With r²SCAN, we obtain for Hf2ZrNbN3 (R3m) a formation energy of -1.42 eV per atom.
With r²SCAN, we obtain for RbAgHgSe2 (C2/m) a formation energy of -0.61 eV per atom.
Calculations on BeHg3Te4 (I-42m) with r²SCAN yield a formation energy of -0.24 eV per atom.
With vdW-DF-cx, we obtain for YSc3In4N8 (R3m) (remark: doubtful: it includes the strain energy of another functional's geometry) a formation energy of -1.19 eV per atom.
Calculations on Sc5PBi3As (Imm2) with PBEsol yield a formation energy of -0.98 eV per atom.
Calculations on Cd2HfTiO6 (R3) with MACE-MPA-0 (machine-learned potential) yield a formation energy of -2.55 eV per atom.
Calculations on MgFe2 (P63/mmc) with PBEsol yield a formation energy of 0.10 eV per atom.
Calculations on ordered Zr0.25Ti0.75Pd3 (P-3m1) with SevenNet-l3i5 (machine-learned potential) yield a formation energy of -0.69 eV per atom.